First-principles data

| Compound | Case | Theory | Remark | Result |
|---|---|---|---|---|
| MoOCl4 adsorbed on diamond(100)-(2×1), with one H on each dimer atom | coverage 0.99 per nm², intact | r2SCAN+rVV10 | the gap nearly closes, so it's sensitive to the cell and method | net Bader charge of the adsorbate -0.41 e; adsorption-induced change in vacuum level, ΔE_vac 1.89 eV; adsorbate spin magnetic moment from Hirshfeld partitioning (absolute value) 0.44 μ_B |
| Si2 on Al-terminated RuAl(100) | - | rev-vdW-DF2 | - | net Bader charge of the adsorbate -1.96 e; ΔΦ_ads at an area of 1.07 nm² per adsorbate 0.82 eV; highest harmonic vibrational frequency of the adsorbate 269 cm⁻¹ |
| CHCHCHC adsorbed on Ru(0001) already carrying 11.8 O adatoms per square nanometre | simulation cell of 1.02 nm² in the surface plane | rev-vdW-DF2 | - | net Bader charge of the adsorbate -0.44 e; Δφ on adsorption -0.85 eV; highest harmonic vibrational frequency of the adsorbate 3094 cm⁻¹ |
| CNH2 adsorbed on Mo(111) | - | rev-vdW-DF2 | - | net Bader charge of the adsorbate -0.94 e; ΔΦ_ads at an area of 1.2 nm² per adsorbate -0.40 eV; highest harmonic vibrational frequency of the adsorbate 3393 cm⁻¹ |
| Al/Sc-terminated Al3Sc(111) with adsorbed AlHCl | - | rev-vdW-DF2 | - | net Bader charge of the adsorbate -0.38 e; ΔΦ_ads at an area of 1.16 nm² per adsorbate 0.45 eV; highest harmonic vibrational frequency of the adsorbate 1463 cm⁻¹ |
| pyridine adsorbed on hydroxylated hexagonal La2O3(0001), with 10.0 OH per nm² | not dissociated, surface concentration 0.83E14 cm-2 | r2SCAN+rVV10 | one of several forms of this termination; the surface is metastable, as it has a lower form | net Bader charge of the adsorbate 0.00 e; adsorption-induced change in vacuum level, ΔE_vac -0.31 eV |
| Al/Ir-terminated IrAl(110) with adsorbed CCCCC | - | rev-vdW-DF2 | - | net Bader charge of the adsorbate -1.54 e; ΔΦ_ads at an area of 1.02 nm² per adsorbate -0.07 eV; highest harmonic vibrational frequency of the adsorbate 1735 cm⁻¹ |
| (2,4-dimethylpentadienyl)(ethylcyclopentadienyl)ruthenium adsorbed on amorphous Si2N2O with 1.7 NH2, 3.4 OH and 3.4 NH per nm² | not dissociated, surface concentration 0.85E14 cm-2 | r2SCAN+rVV10 | one small patch, and a learned potential made the glass; the surface is metastable, as it has a lower form | net Bader charge of the adsorbate 0.02 e; adsorption-induced change in vacuum level, ΔE_vac -0.42 eV |
| SiHBr2 on the Si/Ti-terminated C54 TiSi2(131) surface (a < b < c setting) | - | rev-vdW-DF2 | some starts fell apart, so it may be short-lived | net Bader charge of the adsorbate -0.77 e; ΔΦ_ads at an area of 1.11 nm² per adsorbate 0.28 eV; highest harmonic vibrational frequency of the adsorbate 2076 cm⁻¹ |
| atomic S adsorbed on bare Ir(111) | coverage 0.98 per nm² | r2SCAN+rVV10 | - | net Bader charge of the adsorbate -0.25 e; ΔΦ -0.12 eV; adsorbate spin magnetic moment from Hirshfeld partitioning (absolute value) 0.00 μ_B |
| GaMe3 adsorbed on bare anatase TiO2(101) | not dissociated, surface concentration 0.86E14 cm-2 | r2SCAN+rVV10 | - | net Bader charge of the adsorbate 0.02 e; adsorption-induced change in vacuum level, ΔE_vac 0.11 eV |
| SiH3 adsorbed on Si-terminated CoSi2(111) precovered with 3.6 CO per nm² | 1.12 nm² cell | rev-vdW-DF2 | - | net Bader charge of the adsorbate 0.08 e; Δφ on adsorption -0.02 eV; highest harmonic vibrational frequency of the adsorbate 2096 cm⁻¹ |
| adsorbed atomic H on Co/Si-terminated, (100)-oriented CoSi predosed with Cl to a coverage of 8.5 × 10¹⁴ atoms/cm² | simulation cell of 1.17 nm² in the surface plane | rev-vdW-DF2 | the surface itself rearranges | net Bader charge of the adsorbate -0.23 e; Δφ on adsorption 0.26 eV; highest harmonic vibrational frequency of the adsorbate 1349 cm⁻¹ |
| BuPO3H2 adsorbed on Si0.5Ge0.5(100)-(2×1), with one H on each dimer atom | not dissociated, surface concentration 0.41E14 cm-2 | r2SCAN+rVV10 | one random arrangement of the alloy; at best metastable, as a reacted form is lower in r2SCAN+rVV10 | net Bader charge of the adsorbate -0.05 e; adsorption-induced change in vacuum level, ΔE_vac -0.15 eV |
| TaF5(ads) on a-HfO2, OH site density 6.7 /nm² | not dissociated, surface concentration 0.84E14 cm-2 | r2SCAN+rVV10 | one small patch, and a learned potential made the glass | net Bader charge of the adsorbate -0.25 e; adsorption-induced change in vacuum level, ΔE_vac 0.92 eV |
| CH3CCH2 on the Mo/Si-terminated (110) surface of tetragonal MoSi2 | - | rev-vdW-DF2 | - | net Bader charge of the adsorbate -1.53 e; ΔΦ_ads at an area of 1.25 nm² per adsorbate -0.39 eV; highest harmonic vibrational frequency of the adsorbate 2989 cm⁻¹ |
| TiI4 on an isolated monolayer of MoS2 | not dissociated, surface concentration 0.72E14 cm-2 | r2SCAN+rVV10 | - | net Bader charge of the adsorbate 0.04 e; adsorption-induced change in vacuum level, ΔE_vac -0.05 eV |
| Zr(NMe2)4 adsorbed on Ge(100)-(2×1), with one H on each dimer atom | not dissociated, surface concentration 0.78E14 cm-2 | r2SCAN+rVV10 | - | net Bader charge of the adsorbate 0.00 e; adsorption-induced change in vacuum level, ΔE_vac -0.24 eV |
| CCCC adsorbed on Rh(211) | - | rev-vdW-DF2 | - | net Bader charge of the adsorbate -1.04 e; ΔΦ_ads at an area of 1.07 nm² per adsorbate 0.12 eV; highest harmonic vibrational frequency of the adsorbate 1139 cm⁻¹ |
| SiH2(NEt2)2 adsorbed on hydroxylated rutile SnO2(110), with 4.7 terminal OH and 4.7 bridging OH per nm² | not dissociated, surface concentration 0.58E14 cm-2 | r2SCAN+rVV10 | the gap nearly closes, so it's sensitive to the cell and method; at best metastable, as a reacted form is lower in r2SCAN+rVV10 | net Bader charge of the adsorbate 0.07 e; adsorption-induced change in vacuum level, ΔE_vac -0.12 eV |
| RuO4 adsorbate on the (0001) surface of α-quartz SiO2 with a geminal silanol coverage of 9.7 per nm² | not dissociated, surface concentration 0.70E14 cm-2 | r2SCAN+rVV10 | - | net Bader charge of the adsorbate -0.02 e; adsorption-induced change in vacuum level, ΔE_vac 0.00 eV |
| H2(ads) on a-InGaZnO4, OH site density 6.9 /nm² | not dissociated, surface concentration 0.86E14 cm-2 | r2SCAN+rVV10 | one small patch, and a learned potential made the glass; the surface is metastable, as it has a lower form | net Bader charge of the adsorbate 0.00 e; adsorption-induced change in vacuum level, ΔE_vac 0.01 eV |
| CH3N(C)CH2CNCH3* on Co(0001) | - | rev-vdW-DF2 | - | net Bader charge of the adsorbate -0.85 e; ΔΦ_ads at an area of 0.85 nm² per adsorbate -1.75 eV; highest harmonic vibrational frequency of the adsorbate 3033 cm⁻¹ |
| enol Hacac on the unpassivated tungsten (110) surface | not dissociated, surface concentration 0.88E14 cm-2 | r2SCAN+rVV10 | - | net Bader charge of the adsorbate -1.36 e; ΔΦ -1.08 eV |